r2SCAN+rVV10 run on Au₅Fe₂As₃ [P2₁, #4] finished: D_calc = 13.17 g/cc, decomposition energy (negative if stable) = 109 meV atom⁻¹, atomisation energy per atom = 3.78 eV atom⁻¹, N(E_F) = 0.32 per eV per atom
r2SCAN+rVV10 run on YC (yttrium monocarbide) [Pnma, #62] finished: D_calc = 5.00 g/cc, decomposition energy (negative if stable) = 51 meV atom⁻¹, atomisation energy per atom = 6.45 eV atom⁻¹, N(E_F) = 0.27 per eV per atom
r2SCAN meta-GGA run on PdCuAgO₂ [P1̄, #2] finished: D_calc = 8.00 g/cc, atomisation energy per atom = 3.79 eV atom⁻¹, N(E_F) = 0.163 per eV per atom
r2SCAN meta-GGA run on V₆Ta₂La₃SrNa₄O₂₄ [P1, #1] finished: D_calc = 5.96 g/cc, decomposition energy (negative if stable) = 12 meV atom⁻¹, atomisation energy per atom = 6.23 eV atom⁻¹, N(E_F) = 0.05 per eV per atom
r2SCAN meta-GGA run on CrFeNi2 [P4/mmm] finished: D_calc = 8.21 g/cc, decomposition energy (negative if stable) = 61 meV atom⁻¹, atomisation energy per atom = 4.39 eV atom⁻¹, N(E_F) = 0.58 per eV per atom
r2SCAN+rVV10 run on YAl3Se6 [P-31m] finished: D_calc = 4.14 g/cc, decomposition energy (negative if stable) = 48 meV atom⁻¹, atomisation energy per atom = 4.43 eV atom⁻¹
r2SCAN meta-GGA run on Ru₂GaInO₆ [R32, #155] finished: D_calc = 7.30 g/cc, atomisation energy per atom = 4.85 eV atom⁻¹
r2SCAN meta-GGA run on ErMn2 [P63/mmc] finished: D_calc = 7.89 g/cc, decomposition energy (negative if stable) = 11 meV atom⁻¹, N(E_F) = 0.75 per eV per atom; vs measured: density 8.83 g/cm³ (MgZn2 type, X-ray density, X-ray powder diffraction)
GGA-PBEsol run on AlFe₃Zr₂ [P6₃/mmc, #194] finished: D_calc = 7.27 g/cc, decomposition energy (negative if stable) = -41 meV atom⁻¹, N(E_F) = 0.66 per eV per atom
r2SCAN meta-GGA run on SnZnCaN₂ [Pbca, #61] finished: D_calc = 5.71 g/cc, decomposition energy (negative if stable) = -56 meV atom⁻¹, atomisation energy per atom = 3.85 eV atom⁻¹
r2SCAN+rVV10 run on WTiLa₂S₆ [P2₁, #4] finished: D_calc = 5.69 g/cc, decomposition energy (negative if stable) = 34 meV atom⁻¹, atomisation energy per atom = 5.88 eV atom⁻¹, N(E_F) = 0.13 per eV per atom
r2SCAN meta-GGA run on Al₄Hf [P4/nmm, #129], no spin finished: D_calc = 5.41 g/cc, atomisation energy per atom = 4.42 eV atom⁻¹, N(E_F) = 0.305 per eV per atom
r2SCAN+U+rVV10 run on MnBr₂ (manganese bromide) [P3̄m1, #164] finished: D_calc = 4.48 g/cc, decomposition energy (negative if stable) = 15 meV atom⁻¹; vs measured: MnBr2 (CdI2 type, P-3m1): density 4.385 g/cm³ (298 K, pycnometry in toluene)
r2SCAN+rVV10 run on Ru₃Se₅F₂ [Pca2₁, #29] finished: D_calc = 7.22 g/cc, decomposition energy (negative if stable) = 53 meV atom⁻¹, atomisation energy per atom = 4.38 eV atom⁻¹, N(E_F) = 0.12 per eV per atom
r2SCAN meta-GGA run on Hf₄La₃N₄ [P3̄m1, #164] finished: D_calc = 10.18 g/cc, atomisation energy per atom = 6.42 eV atom⁻¹, N(E_F) = 0.544 per eV per atom
r2SCAN meta-GGA run on AgBF₅ [P4/n, #85] finished: D_calc = 4.02 g/cc, decomposition energy (negative if stable) = -36 meV atom⁻¹, atomisation energy per atom = 4.21 eV atom⁻¹
r2SCAN+rVV10 run on Ru₂P₂S [P2₁/c, #14] finished: D_calc = 6.81 g/cc, decomposition energy (negative if stable) = 125 meV atom⁻¹, atomisation energy per atom = 5.32 eV atom⁻¹, N(E_F) = 0.19 per eV per atom
HSE06+D3 run on CrGa₃Te₆ [P3̄1m, #162] finished: D_calc = 6.00 g/cc
r2SCAN+rVV10 run on Cs₆Te₂S [P3̄1m, #162] finished: D_calc = 3.80 g/cc, decomposition energy (negative if stable) = 154 meV atom⁻¹, atomisation energy per atom = 2.53 eV atom⁻¹
r2SCAN+rVV10 run on Ga₂Mg₂PN₅ [Cmc2₁, #36] finished: D_calc = 4.33 g/cc, decomposition energy (negative if stable) = 65 meV atom⁻¹, atomisation energy per atom = 4.65 eV atom⁻¹
r2SCAN+rVV10 run on YCuAlP [Pmmn] finished: D_calc = 4.77 g/cc, decomposition energy (negative if stable) = 47 meV atom⁻¹, atomisation energy per atom = 4.95 eV atom⁻¹, N(E_F) = 0.15 per eV per atom
r2SCAN meta-GGA run on ZrBe₂La₂O₇ [P4̄2₁m, #113] finished: D_calc = 5.32 g/cc, atomisation energy per atom = 6.84 eV atom⁻¹
rev-vdW-DF2 run on N₄S₄O₃ [P2₁/c, #14] finished: D_calc = 2.19 g/cc
r2SCAN meta-GGA run on CoCrErSi₂ [P4/mmm, #123] finished: D_calc = 7.25 g/cc, decomposition energy (negative if stable) = 8 meV atom⁻¹, N(E_F) = 0.38 per eV per atom
r2SCAN meta-GGA run on ZrSc₃N₄ [P2/c, #13] finished: D_calc = 5.08 g/cc, atomisation energy per atom = 6.78 eV atom⁻¹, N(E_F) = 0.16 per eV per atom
r2SCAN meta-GGA run on Y3WN5 [P63mc], no spin finished: D_calc = 6.31 g/cc, atomisation energy per atom = 6.46 eV atom⁻¹
r2SCAN+rVV10 run on AlNiSb [R3̄m, #166] finished: D_calc = 6.54 g/cc, decomposition energy (negative if stable) = 143 meV atom⁻¹, atomisation energy per atom = 4.12 eV atom⁻¹, N(E_F) = 0.40 per eV per atom
r2SCAN+U run on Ni₂Sr₄O₇ [Cmce, #64] finished: D_calc = 5.37 g/cc, decomposition energy (negative if stable) = 17 meV atom⁻¹
r2SCAN meta-GGA run on Cs2NaBi [Cmcm] finished: D_calc = 4.07 g/cc, atomisation energy per atom = 1.69 eV atom⁻¹
r2SCAN meta-GGA run on Co₅Y₄NaC₅ [P4₂/m, #84] finished: D_calc = 5.27 g/cc, decomposition energy (negative if stable) = 197 meV atom⁻¹, atomisation energy per atom = 5.41 eV atom⁻¹, N(E_F) = 0.54 per eV per atom
r2SCAN meta-GGA run on Ni₄Co₂Ge₃ [Pnma, #62] finished: D_calc = 9.10 g/cc, decomposition energy (negative if stable) = 31 meV atom⁻¹, atomisation energy per atom = 4.59 eV atom⁻¹, N(E_F) = 0.44 per eV per atom
r2SCAN+rVV10 run on Sn₂O₄Se [P2₁, #4] finished: D_calc = 6.12 g/cc, decomposition energy (negative if stable) = 106 meV atom⁻¹, atomisation energy per atom = 4.57 eV atom⁻¹